Computed values

| compound | symmetry | method | remark | enthalpy of mixing ΔH$_{mix}$ from the Fm-3m end members TaC and TaSi [meV/atom] |
|---|---|---|---|---|
| Ta$_4$SiC$_3$ | Pm-3m | DFT-PBEsol | doubtful: it includes the strain energy of another functional's geometry | 373.6 |
| Ta$_2$SiC | P4/mmm | optB88-vdW | doubtful: it includes the strain energy of another functional's geometry | 460.5 |